Simulation summary

[hybrid DFT (HSE06)] Y2CuTe, (010) slab, about 11 Å thick (on the ordered crystal's own axes), with S for the outermost Te: calculated E_gap = 0.00 eV
[HISS] SrO2 (Immm), (110) surface, 9.1 Å film: calculated E_gap = 4.80 eV